Simulation summary

Formula, System, Theory, Remark, Result
amorphous 2:1:3 indium-gallium-zinc oxide, "O atom (bonded to 1 In and 2 Zn; 3.73 Å from the defect) at interstitial H (charge -1; as a hydroxyl; nearest metals Zn at 2.4 Å, Zn at 2.5 Å, Ga at 2.5 Å, In at 2.8 Å and Ga at 3.0 Å)", HSE06 on r2SCAN geometries, "such values missed their lab check; a learned potential made the glass; metals trap two of the electrons, and in HSE06 such forms are almost never as stable as charge +1; includes a lasting rearrangement of the glass", C_Q (e²qQ/h) of ¹⁷O 5.52 MHz
amorphous In-Ga-O with In:Ga = 2:1, "O atom (bonded to 2 In and 2 Ga; to 1 In and 2 Ga without the defect; 3.10 Å from the defect) at interstitial H (charge -1; as a hydroxyl; nearest metals In at 2.1 Å, In at 2.4 Å, In at 2.4 Å, In at 2.7 Å and In at 2.8 Å)", HSE06 on r2SCAN geometries, "such values missed their lab check; a learned potential made the glass; the structure isn't a minimum in HSE06; it may ionize in a larger cell; metals trap two of the electrons, and in HSE06 such forms are almost never as stable as charge +1", C_Q (e²qQ/h) of ¹⁷O -4.71 MHz
amorphous In-Ga-Zn oxide (In:Ga:Zn = 3:1:1), "O atom (bonded to 3 In and 1 Zn; 3.62 Å from the defect) at interstitial H (charge +1; as a hydroxyl; nearest metals Zn at 2.4 Å, In at 2.6 Å, In at 2.7 Å, In at 2.8 Å and In at 3.4 Å)", r2SCAN, such values missed their lab check; a learned potential made the glass, C_Q (e²qQ/h) of ¹⁷O -2.02 MHz; quadrupolar asymmetry 0.49
amorphous In-Zn-O with In:Zn = 1:2, "O atom (bonded to 2 In and 2 Zn; 3.85 Å from the defect) at interstitial H (charge -1; as H on metal; nearest metals Zn at 1.7 Å, Zn at 1.8 Å, In at 2.9 Å, Zn at 3.0 Å and Zn at 3.2 Å)", LAK on r2SCAN geometries, such values missed their lab check; a learned potential made the glass; usually not the lowest form at this charge, C_Q (e²qQ/h) of ¹⁷O 1.37 MHz